With LDA, we obtain for the (110) face of AlIn₂Zr₃ in P4/mmm, No. 123 (slab thickness = 6.5 Å) an electronic density of states near the Fermi level (within about 0.2 eV) of 1.120 states/eV per atom.
Calculations on a (100)-oriented film of Zn₂BeTe₃ (parent-cubic {110} orientation, thickness of about 8 Å, with replacement of the outermost tellurium by oxygen) with r2SCAN yield an E_vac − E_CBM of 4.83 eV.
With SevenNet-0 (machine-learned potential), we obtain for AuPdCa₂ in Cmmm, No. 65 a C44 of 21.58 GPa, a νH of 0.340, an aggregate compressional wave velocity VP of 3.319 km/s, a vt (polycrystal) of 1.633 km/s and a θD from the mean sound velocity of 190.9 K.
With HSEsol, we obtain for Bi substituting for Ba (10-fold site) in Ba3SiO5 in I4/mcm (1 in 12) (remark: doubtful: differences from other cells or methods may come from unequal k-meshes, smearings or other settings) a maximum spin magnetic moment on a single atom of 0.146 μ_B.
Calculations on the (110) face of AgSc₃Mg₄ in P4/mmm, No. 123 (slab thickness = 4.9 Å) with LDA yield an electronic density of states near the Fermi level (within about 0.2 eV) of 1.347 states/eV per atom.
With r²SCAN+D3(BJ), we obtain for ZrP₂O₆F₂ in P-3m1, No. 164 (remark: doubtful) an electron effective mass m* of 1.13 m_0.
Calculations on Ni₄Co in C2/m, No. 12 with PBEsol yield a volume per atom of 10.4 Å³ per atom.
With HSE06, we obtain for W₂Ba₃O₉ in R-3m, No. 166 a calculated widest DOS gap near the Fermi level EF of 4.213 eV and a calculated energy separation between the highest filled and lowest empty states of 4.213 eV.